Simulation summary

According to HSE06 on r2SCAN geometries, an In atom (bonded to 5 O; 3.85 Å from the defect) at an O vacancy (charge 0; the missing O was bonded to 2 In and 2 Zn; nearest metals In at 1.4 Å, Zn at 1.7 Å, In at 2.6 Å, Zn at 2.7 Å and Zn at 3.0 Å) in amorphous InZnO_x (In/Zn = 1/1) (remark: such values missed their lab check, which had only other elements; a learned potential made the glass; it may ionize in a larger cell) has a ¹¹⁵In quadrupole coupling C_Q (eQV_zz/h) of 342 MHz.
According to r²SCAN, an In atom (bonded to 5 O at 2.02 to 2.32 Å) in In2O3 in the amorphous state (defect-free, melt-quenched sample 5) (remark: such values missed their lab check, which had only other elements; a learned potential made the glass) has a ¹¹⁵In quadrupole coupling C_Q (eQV_zz/h) of -316 MHz and a quadrupole asymmetry parameter η of 0.53.
According to r²SCAN, an In atom (bonded to 5 O; to 6 O without the defect; 2.53 Å from the defect) at an O vacancy (charge +2; the missing O was bonded to 1 In and 2 Ga; nearest metals Ga at 1.8 Å, Ga at 2.3 Å, In at 2.5 Å, In at 3.1 Å and In at 3.4 Å) in amorphous InGaO_x (In/Ga = 1/1) (remark: such values missed their lab check, which had only other elements; a learned potential made the glass) has a ¹¹⁵In quadrupole coupling C_Q (eQV_zz/h) of 94 MHz and a quadrupole asymmetry parameter η of 0.81.
According to LAK on r2SCAN geometries, an In atom (with a share of the trapped electrons; neighbours O at 2.12, 2.19, 2.26, 2.45 and 2.65 Å; nearest metal Ga at 2.79 Å; 1.64 Å from the defect) at an O vacancy (charge 0; the missing O was bonded to 2 In and 1 Ga; nearest metals In at 1.6 Å, Ga at 1.7 Å, In at 2.6 Å, In at 3.3 Å and In at 3.6 Å) in amorphous InGaO_x (In/Ga = 2/1) (remark: such values missed their lab check, which had only other elements; a learned potential made the glass) has a ¹¹⁵In quadrupole coupling C_Q (eQV_zz/h) of 268 MHz and a quadrupole asymmetry parameter η of 0.01.